Computed values

HSE06+D3 predicts that HfPt2S6 in R-3 (remark: doubtful) has a hole mass (harmonic mean over directions) of 1.279 m_e.
HISS gives a P_Se center (next to 3 Mo and 1 Y) in Chevrel-phase YMo6Se8 (1 in every 16 substituted) a density of states within about 0.4 eV of the Fermi level of 0.233 states/eV per atom.
r2SCAN-L predicts that a Sb_P center in monoclinic CsVP2S7 in C2 (1 in every 6 substituted) has a net spin moment of the cell of 4.001 μB and a largest spin moment on one atom of 1.789 μB.
DFT-r2SCAN predicts that the (001) surface of Ta5NbW6 in Immm (20.4 Å film) has a density of states within about 0.2 eV of the Fermi level of 0.782 states/eV per atom.
vdW-DF2 predicts that monoclinic ZnHgSe2 in Cm has an energy of formation of -0.35 eV per atom.
mTASK predicts that a 2D sheet of trigonal Mg2Al2Se5 in P-3m1 (2L) has an ionization potential of 5.13 eV.
DFT-HSE06 predicts that orthorhombic Sc5Rh6Ga in Immm (remark: doubtful: it includes the strain energy of another functional's geometry) has an energy of formation of -1.24 eV per atom.
r2SCAN+D3(BJ)-ATM gives a Zn_Au center in orthorhombic Fr4AuBr3 in Cmmm (1 in every 4 substituted) a net spin moment of the cell of 1 μB and a largest spin moment on one atom of 0.359 μB.
DFT-r2SCAN predicts that a neutral As_i center in trigonal SrSbAsO6 in P312 (pure-element reservoirs, 27-atom supercell) (remark: doubtful) has a defect formation energy of 4.63 eV.
DFT-r2SCAN gives an orthorhombic ZrNbSb(100) slab in Pnma (d_slab = 3.7 Å) a surface energy of 1.95 J/m².
DFT-HSE06 predicts that a Si_Ge center in tetragonal HfGeO4 in P-421m (1 in every 4 substituted) has a calculated widest gap near the Fermi level of 4.582 eV and a calculated gap between filled and empty levels of 4.582 eV.
WC gives tetragonal VNi in P4/nmm (remark: doubtful: it includes the strain energy of another functional's geometry) an energy of formation of -0.18 eV per atom.
PBEsol+U predicts that a neutral V_Mo center in tetragonal ZrMoAl6 in P4/mmm (32-site supercell) has a density of states within about 0.4 eV of the Fermi level of 0.248 states/eV per atom.
EAM (force field) predicts that Ni5Pd3Au6Al2 in C2 has a volume of 14.8 Å³ per atom.
HSE12s predicts that the (010) surface of CaAg3Ga3 in P21/m (6.5 Å film) (remark: doubtful: it includes the strain energy of another functional's geometry) has a surface energy of 0.76 J/m².
DFT-r2SCAN predicts that a neutral N_Br center in orthorhombic Li5NBr2 in Immm (40-site supercell) has a net spin moment of the cell of 2 μB and a largest spin moment on one atom of 0.728 μB.